Calculated properties

[a mean-field microkinetic model on RPBE//rev-vdW-DF2 (worse than guessing on published processes)] W(C6H6)2/SiH3Cl thermal ALD of WSi2 (W(C6H6)2 dosed first) on Si-terminated t-WSi2(112) (t = tetragonal), doses: 10 Pa for 2 s then 100 Pa for 10 s, with 5 s purges (remark: this model missed its lab check; the model has no sink for the precursor's carbon, so any that stays limits growth; some by-products' volatility is assumed; saturation is unsure, as dense layers rebuild the surface; no growth of WSi2, with solid SiC favoured; that may be false, as this functional puts deposition too far uphill): net growth per cycle of silicon at a deposition temperature of 400 °C = 0.0089 atoms/nm², net growth per cycle of tungsten at a deposition temperature of 400 °C = 0.00 atoms/nm²
[a mean-field microkinetic model on optB88-vdW//rev-vdW-DF2 (worse than guessing on published processes)] thermal ALD of ZrSi2 on Si-terminated ZrSi2(021) (axes c < a < b) from Zr(N(CH3)2)3Cp, then SiH3Cl, doses: 10 Pa for 2 s then 100 Pa for 10 s, with 5 s purges (remark: this model missed its lab check; the model has no sink for the precursor's carbon, so any that stays limits growth; no growth of ZrSi2, with solid ZrN favoured; that may be false, as this functional puts deposition too far uphill): net growth per cycle of silicon at a deposition temperature of 100 °C = 0.00 atoms/nm², net growth per cycle of zirconium at a deposition temperature of 100 °C = 0.00 atoms/nm²
[a mean-field microkinetic model on rev-vdW-DF2 (worse than guessing on published processes)] Ti(C6H6)2/purge/SiCl4/purge/H2/purge thermal ALD cycle for TiSi2 on C54-TiSi2(111) (Si-terminated), doses: 10 Pa for 2 s then 100 Pa for 10 s then 100 Pa for 10 s, with 5 s purges (remark: this model missed its lab check; the model has no sink for the precursor's carbon, so any that stays limits growth; saturation is unsure, as dense layers rebuild the surface; no growth of TiSi2, with solid TiC favoured; that may be false, as this functional puts deposition too far uphill): net growth per cycle of silicon at a deposition temperature of 300 °C = 0.024 atoms/nm², net growth per cycle of titanium at a deposition temperature of 300 °C = 0.012 atoms/nm²
[a mean-field microkinetic model on RPBE//rev-vdW-DF2 (worse than guessing on published processes)] thermal ALD of RhSi on Si-terminated MnP-type RhSi(011) (axes b < a < c) from Rh(Me-amd)(CO)2, then Si2H6, doses: 10 Pa for 2 s then 100 Pa for 10 s, with 5 s purges, Me-amd: N,N'-dimethylacetamidinate (remark: this model missed its lab check; growth from the precursor alone may be false; the precursor already loosens a ligand as it lands; the model has no sink for the precursor's carbon, so any that stays limits growth; unlimited, CVD-like growth from an endless supply of gas, off the film's composition, with solid C favoured): net growth per cycle of silicon at a deposition temperature of 400 °C = 180 atoms/nm²
[a mean-field microkinetic model on RPBE//rev-vdW-DF2 (worse than guessing on published processes)] Ti5Si3 film grown by thermal ALD from sequential TiI4 and SiH3N(CH3)2 exposures, in that order, on Si/Ti-terminated Ti5Si3(0001), doses: 10 Pa for 2 s then 100 Pa for 10 s, with 5 s purges (remark: this model missed its lab check; etching; that may be false, as this functional puts deposition too far uphill; not yet steady; etching may be this functional's error): net growth per cycle of silicon at a deposition temperature of 400 °C = -0.40 atoms/nm², net growth per cycle of titanium at a deposition temperature of 400 °C = -0.67 atoms/nm²